Calculated properties

According to r²SCAN, NaPdAg intermetallic (F-43m) has a mass per unit volume of 6.13 g cm⁻³, an energy relative to the most stable decomposition products of 363 meV/atom, a cohesive energy (E_coh) of 2.48 eV atom⁻¹ and a DOS at EF of 0.30 per eV per atom.
At the HISS level, NaTl2F3 (sodium thallium fluoride) (I4/mmm) shows a HISS-predicted energy gap of 4.10 eV and an offset of the lowest direct gap above the band gap calculated with HISS of 0.18 eV.
According to r²SCAN, rock-salt YTe (Fm-3m) has a mass per unit volume of 6.14 g cm⁻³, an energy relative to the most stable decomposition products of 36 meV/atom, a cohesive energy (E_coh) of 4.71 eV atom⁻¹ and a DOS at EF of 0.57 per eV per atom.
At the r²SCAN, from the Fermi surface level, U2Os3Ga intermetallic (P63/mmc) shows an average plasma frequency of 2.79 eV.
At the HSE06 level, AgGe2SbTe4 (R3m) shows a calculated electronic band gap of 0.39 eV.
At the r²SCAN+D4 level, HfTiSe2S4 (Pm) shows a ΔEf of -1.19 eV atom⁻¹.
According to r²SCAN, CuP2 (P21/c) has a mass per unit volume of 4.35 g cm⁻³, an energy relative to the most stable decomposition products of -23 meV/atom and a cohesive energy (E_coh) of 3.72 eV atom⁻¹. In experiments on it, the density is 4.2 g/cm³.
According to an independent-particle absorption spectrum (r²SCAN, shifted to HSE06's gap), K4BeAs2 (potassium beryllium arsenide) (R-3m) has an optical absorption edge taken at α = 1 μm⁻¹ of 2.37 eV, an ε∞ (IPA) of 4.73, a variation of the optical absorption onset with polarisation of 0.16 eV and a calculated absorption onset relative to the band gap of 0.82 eV.